DFT results

r2SCAN run on InGa₅Sn₄ in P4/mmm finished: ε″ (interband, 3 eV) = 5.6, ε″ (interband, 5 eV) = 1.6
r2SCAN run on Tl₃AuO₆ in P1̄ finished: ε″ (interband, 0.5 eV) = 1.7, ε″ (interband, 0.75 eV) = 0.76, ε″ (interband, 1 eV) = 0.79, ε″ (interband, 1.25 eV) = 1.0, ε″ (interband, 1.5 eV) = 1.7, ε″ (interband, 2 eV) = 3.2
r²SCAN+rVV10 run on Cm₂Sb in I4/mmm finished: ε″ (interband, 0.5 eV) = 26, ε″ (interband, 0.75 eV) = 26, ε″ (interband, 1 eV) = 20, ε″ (interband, 1.25 eV) = 14, ε″ (interband, 1.5 eV) = 14, ε″ (interband, 2 eV) = 13
r2SCAN run on CoNi in P4/nmm finished: ε″ (interband, 3 eV) = 14, ε″ (interband, 5 eV) = 4.0
r2SCAN run on Ba2Zn2In in Cmmm finished: ε″ (interband, 0.5 eV) = 56, ε″ (interband, 0.75 eV) = 44, ε″ (interband, 1 eV) = 27, ε″ (interband, 1.25 eV) = 20, ε″ (interband, 1.5 eV) = 19, ε″ (interband, 2 eV) = 13
r²SCAN+rVV10 run on Ba₃Mg₂P₄ in C2/m finished: ε″ (interband, 3 eV) = 8.5, ε″ (interband, 5 eV) = 7.8
r2SCAN run on Ag5Sn in C2 finished: ε″ (interband, 3 eV) = 5.0, ε″ (interband, 5 eV) = 4.1
r2SCAN run on TaPd₁₄Cu in P4/mmm finished: ε″ (interband, 0.5 eV) = 93, ε″ (interband, 0.75 eV) = 77, ε″ (interband, 1 eV) = 57, ε″ (interband, 1.25 eV) = 46, ε″ (interband, 1.5 eV) = 32, ε″ (interband, 2 eV) = 22
r2SCAN run on MgHfP₂ in R3̄m finished: ε″ (interband, 0.5 eV) = 0.73, ε″ (interband, 0.75 eV) = 0.26, ε″ (interband, 1 eV) = 0.17, ε″ (interband, 1.25 eV) = 1.6, ε″ (interband, 1.5 eV) = 16, ε″ (interband, 2 eV) = 25
r2SCAN run on Sr₂RuPt₃Ge₄ in P4̄m2 finished: ε″ (interband, 3 eV) = 8.2, ε″ (interband, 5 eV) = 5.4
r2SCAN run on SrLaIn4 in Imm2 finished: ε″ (interband, 3 eV) = 15, ε″ (interband, 5 eV) = 5.1
r²SCAN+rVV10 run on AgIrTe₄ in P2/m finished: ε″ (interband, 0.5 eV) = 21, ε″ (interband, 0.75 eV) = 35, ε″ (interband, 1 eV) = 29, ε″ (interband, 1.25 eV) = 23, ε″ (interband, 1.5 eV) = 21, ε″ (interband, 2 eV) = 16
r2SCAN run on MnBe2 in P63/mmc finished: ε″ (interband, 0.5 eV) = 70, ε″ (interband, 0.75 eV) = 50, ε″ (interband, 1 eV) = 43, ε″ (interband, 1.25 eV) = 36, ε″ (interband, 1.5 eV) = 30, ε″ (interband, 2 eV) = 19
r2SCAN run on La₂Ru₃Ge in R3̄m finished: ε″ (interband, 3 eV) = 19, ε″ (interband, 5 eV) = 9.7
r2SCAN run on La₂Ir₄Ga₃Sn in P4̄m2 finished: ε″ (interband, 3 eV) = 15, ε″ (interband, 5 eV) = 7.1
r²SCAN+rVV10 run on Sn₄SbTe₂Se in P2/m finished: ε″ (interband, 3 eV) = 14, ε″ (interband, 5 eV) = 2.8
r2SCAN run on LaNi₃Ir₂ in Cmmm finished: ε″ (interband, 0.5 eV) = 103, ε″ (interband, 0.75 eV) = 65, ε″ (interband, 1 eV) = 59, ε″ (interband, 1.25 eV) = 48, ε″ (interband, 1.5 eV) = 36, ε″ (interband, 2 eV) = 29
r2SCAN run on Sc2TaFe in P4mm finished: ε″ (interband, 3 eV) = 13, ε″ (interband, 5 eV) = 9.7
r2SCAN run on LaYRu₂Sn₂ in Cm finished: ε″ (interband, 0.5 eV) = 45, ε″ (interband, 0.75 eV) = 32, ε″ (interband, 1 eV) = 32, ε″ (interband, 1.25 eV) = 26, ε″ (interband, 1.5 eV) = 27, ε″ (interband, 2 eV) = 18
r2SCAN run on Ag₂ZnIn in P4/mmm finished: ε″ (interband, 0.5 eV) = 26, ε″ (interband, 0.75 eV) = 30, ε″ (interband, 1 eV) = 43, ε″ (interband, 1.25 eV) = 60, ε″ (interband, 1.5 eV) = 47, ε″ (interband, 2 eV) = 24
r2SCAN run on Zr2IrZn in Amm2 finished: ε″ (interband, 0.5 eV) = 104, ε″ (interband, 0.75 eV) = 68, ε″ (interband, 1 eV) = 42, ε″ (interband, 1.25 eV) = 33, ε″ (interband, 1.5 eV) = 32, ε″ (interband, 2 eV) = 21
r2SCAN run on Ru₂Ga in I4/mmm finished: ε″ (interband, 3 eV) = 37, ε″ (interband, 5 eV) = 8.8
r2SCAN run on Sc₂Ag₄Zn₃ in Fmmm finished: ε″ (interband, 0.5 eV) = 71, ε″ (interband, 0.75 eV) = 48, ε″ (interband, 1 eV) = 33, ε″ (interband, 1.25 eV) = 27, ε″ (interband, 1.5 eV) = 18, ε″ (interband, 2 eV) = 14
r2SCAN run on CaRh₂Ga₂ in P4/nmm finished: ε″ (interband, 3 eV) = 8.4, ε″ (interband, 5 eV) = 4.1
r2SCAN run on La₃Y₂Ag₃ in Immm finished: ε″ (interband, 3 eV) = 8.0, ε″ (interband, 5 eV) = 5.1
r2SCAN run on Au2Sb in Cmcm finished: ε″ (interband, 0.5 eV) = 131, ε″ (interband, 0.75 eV) = 85, ε″ (interband, 1 eV) = 54, ε″ (interband, 1.25 eV) = 42, ε″ (interband, 1.5 eV) = 36, ε″ (interband, 2 eV) = 20
r2SCAN run on ZrIr₅Al₄ in P4/mmm finished: ε″ (interband, 3 eV) = 13, ε″ (interband, 5 eV) = 11
r²SCAN+rVV10 run on TlAmS₂ in R3̄m finished: ε″ (interband, 0.5 eV) = 3.1, ε″ (interband, 0.75 eV) = 5.6, ε″ (interband, 1 eV) = 1.3, ε″ (interband, 1.25 eV) = 1.2, ε″ (interband, 1.5 eV) = 2.2, ε″ (interband, 2 eV) = 2.4
r2SCAN run on Mg₆Pt₅Au in Cmmm finished: ε″ (interband, 0.5 eV) = 33, ε″ (interband, 0.75 eV) = 27, ε″ (interband, 1 eV) = 21, ε″ (interband, 1.25 eV) = 18, ε″ (interband, 1.5 eV) = 16, ε″ (interband, 2 eV) = 16
r2SCAN run on UNpMnFe in F4̄3m finished: ε″ (interband, 0.5 eV) = 75, ε″ (interband, 0.75 eV) = 54, ε″ (interband, 1 eV) = 41, ε″ (interband, 1.25 eV) = 46, ε″ (interband, 1.5 eV) = 55, ε″ (interband, 2 eV) = 47
r2SCAN run on Rh2RuIrSe8 in P2/m finished: ε″ (interband, 0.5 eV) = 21, ε″ (interband, 0.75 eV) = 15, ε″ (interband, 1 eV) = 13, ε″ (interband, 1.25 eV) = 7.0, ε″ (interband, 1.5 eV) = 7.7, ε″ (interband, 2 eV) = 13
r2SCAN run on HfNiIrSn in F-43m finished: ε″ (interband, 3 eV) = 12, ε″ (interband, 5 eV) = 16